With ωB97X-D3(BJ), we obtain for the reactant complex of the gas-phase reaction Mo(MeCp)(CO)(NO) + Si(NH2)4 → MoH(NHSi(NH2)3)(MeCp)(CO)(NO) (singlet; second reactant: a molecular model of an amino group; surface modeled: silicon nitride) a relative entropy at 298 K and 1 bar (vs. separated reactants) of -184.5 J/(mol K) and a total Hirshfeld charge of the reactant 1 fragment of -0.17 e.
Calculations on an O atom (bonded to 2 Si at 1.61 to 1.62 Å with an angle of 124°; 5.0 Å into the amorphous SiO2 from the interface) in a stack of model 2 of the SiO$_2$/Si(001) interface with PBEsol ΔSCF on HSE06 geometries (remark: atoms' shifts narrowly missed their lab check; one small model of the interface) yield an O 1s chemical shift from the average binding energy in the bulk-like region of the amorphous SiO$_2$ of -0.05 eV, an initial-state O 1s core-level shift with respect to the average line position inside the a-SiO$_2$ of -0.08 eV and a screening contribution to the O 1s binding energy shift relative to the average in the amorphous SiO$_2$ interior of 0.03 eV.
Calculations on the aqueous-phase reaction between NH$_2$OH and Si(OH)$_4$ forming Si(OH)$_3$(ONH$_2$) and H$_2$O (undissociated species, c = 1 mol/L, pure H2O as implicit solvent only) with ωB97M-V/SMD//B3LYP-D4 (remark: checked against only a few measurements) yield a ΔG$_{rxn}$ at 25 °C of 14.0 kJ/mol and an electronic energy difference ΔE$_{el}$ (products minus reactants) of 3.4 kJ/mol.
Calculations on the band of the antisymmetric Si-H stretch of SiH3 bonded to Si (one mode per cell) at the reacting site after the step Si2H6(g) → Si2H5* + H* (at two bonded surface atoms (bare Si and bare Si)) on otherwise H-covered Si(110) (1.3 nm² cell) with rev-vdW-DF2 (remark: not checked against measurements; the product may have lower forms) yield a surface-normal component of the infrared intensity per cell of 1.8 km/mol.